anatase TiO2 with 2 Bi for Ti and 1 O vacancy in 12 formula units, lowest arrangement found, stress-free, space group P1; r2SCAN+rVV10 (remark: not checked against measurements; the anatase cell is partly reconstructed); mean bond length of Bi: 2.266 Å; shortest bond of Bi: 2.108 Å; effective coordination number of Bi: 5; largest displacement of Bi from its ideal site: 0.49 Å; mean bond length of Ti: 1.913 Å; shortest bond of Ti: 1.733 Å
BiAlO₃ in its defect-pyrochlore form, stress-free, space group Cc; r2SCAN+rVV10 (remark: not checked against measurements; the defect-pyrochlore cell's phonons weren't tested); mean bond length of Bi: 2.165 Å; effective coordination number of Bi: 3.4; mean bond length of Al: 1.863 Å; effective coordination number of Al: 4.9